{"compound": "YRh2Si2", "space_group": "I4/mmm", "method": "DFT-PBEsol", "volume [Å³ per atom]": 16.0}
{"compound": "ThRhAl", "space_group": "P31m, #157", "system": "neutral Th monovacancy, 27-atom cell, from the pure elements", "method": "PET-MAD-S 1.6 (machine-learned potential)", "defect formation energy [eV]": 3.78}
{"compound": "Ti2Mo5", "space_group": "Fmmm, #69", "system": "Ta-on-Mo substitution (next to 6 Mo and 2 Ti), 5% Ta", "method": "DFT (r2SCAN)", "density of states within about 0.4 eV of the Fermi level [states/eV per atom]": 0.846}
{"compound": "Ru2CoAl3", "space_group": "Cmmm", "system": "(100) surface, 4.1 Å film", "method": "DFT-PBEsol", "density of states within about 0.2 eV of the Fermi level [states/eV per atom]": 1.458}
{"compound": "HfSnSe2S2", "system": "free-standing 2D crystal", "method": "SCAN", "ionization potential [eV]": 6.32}
{"compound": "Al2AsP", "space_group": "P-4m2, #115", "system": "Se-on-P substitution, 1 in 8", "method": "DFT-PBE", "lattice constant a [Å]": 3.984, "lattice constant c [Å]": 5.624, "mean distance from the doped site to its 4 nearest neighbours [Å]": 2.565, "change in volume per atom [%]": 0.463}
{"compound": "CoNiCu", "space_group": "I4mm, #107", "system": "(110) surface, 3.5 Å film", "method": "PET-OMat-S (machine-learned potential)", "surface energy [J/m²]": 2.13}
{"compound": "MgS", "space_group": "P3m1, #156", "system": "neutral S on the Mg site (site 7 of 8), 64-atom cell", "method": "HSEsol", "calculated widest gap near the Fermi level [eV]": 1.895, "calculated gap between filled and empty levels [eV]": 1.895}
{"compound": "CaPbS2", "space_group": "R-3m, #166", "system": "(11-20) surface, 6.1 Å film", "method": "PET-OMAD-S (machine-learned potential)", "surface energy [J/m²]": 0.81}
{"compound": "SnSi3O8", "space_group": "Immm", "method": "DFT-PBE", "lattice constant a [Å]": 5.681, "lattice constant b [Å]": 6.118, "lattice constant c [Å]": 6.330}
{"compound": "Li3Cl2Br", "space_group": "C2/m, #12", "system": "Se-on-Br substitution, 1 in 5", "method": "AM05", "net spin moment of the cell [μB]": 0.999, "largest spin moment on one atom [μB]": 0.435}
{"compound": "Hf3ZrO8", "space_group": "Amm2, #38", "system": "neutral O monovacancy (site 1 of 6), 24-atom cell, from the pure elements", "method": "MACE-MPA-0+D3(BJ) (machine-learned potential)", "defect formation energy [eV]": 6.01}
{"compound": "C14 HfAl2", "system": "(10-10) surface, 9.1 Å film", "method": "DFT-PBE", "work function [eV]": 3.88}
{"compound": "CdAs2O6", "space_group": "P-31m", "system": "(11-20) surface, 7.3 Å film", "method": "DFT-PBEsol", "surface energy [J/m²]": 1.16}
{"compound": "Pd2GaSb", "system": "(100) film, about 7 Å thick (on the ordered crystal's own axes), with Bi for the outermost Sb", "method": "r²SCAN+SOC", "work function [eV]": 4.34}
{"compound": "MoSi2C3", "space_group": "P3m1, #156", "method": "MS2", "density of states within about 0.4 eV of the Fermi level [states/eV per atom]": 0.267}
{"compound": "ScAu3", "space_group": "P63/mmc, #194", "method": "DFT-PBE", "lattice constant a [Å]": 5.976, "lattice constant c [Å]": 4.787}
{"compound": "HgZnSeTe", "space_group": "R3m, #160", "method": "DFT-PBE", "remark": "doubtful", "shear modulus (Hill average) [GPa]": 15.66, "Young's modulus (Hill average) [GPa]": 41.82, "elastic constant C11 [GPa]": 65.33, "elastic constant C12 [GPa]": 33.80, "elastic constant C13 [GPa]": 26.30, "elastic constant C33 [GPa]": 76.73}
{"compound": "YCu2Er", "space_group": "Fm-3m, #225", "method": "DFT (r2SCAN)", "density of states within about 0.4 eV of the Fermi level [states/eV per atom]": 0.938, "spin polarisation near the Fermi level [%]": -39.39, "largest spin moment on one atom [μB]": 2.863}
{"compound": "Sb", "system": "(0001)-oriented slab, about 11 Å thick", "method": "DFT-PBEsol", "remark": "doubtful", "work function [eV]": 4.47}
{"compound": "MgZnO2", "space_group": "R-3m, #166", "system": "(11-20) surface, 6.0 Å film", "method": "DFT-PBE", "ionization potential [eV]": 4.92}
{"compound": "BaSrF2Cl2", "space_group": "Imma, #74", "system": "Se-on-Cl substitution (9-fold site), 1 in 8", "method": "DFT-PBE", "net spin moment of the cell [μB]": 1, "largest spin moment on one atom [μB]": 0.494}
{"compound": "TiMoS4", "space_group": "P-6m2", "system": "P substituting for S (next to 3 Ti), 1 in 16", "method": "DFT (LDA)", "density of states within about 0.4 eV of the Fermi level [states/eV per atom]": 0.279}
{"compound": "Sn2Si2CGe3", "space_group": "Pm", "system": "Sb substituting for Sn (next to 2 C), 25% Sb", "method": "RPBE", "density of states within about 0.4 eV of the Fermi level [states/eV per atom]": 0.143}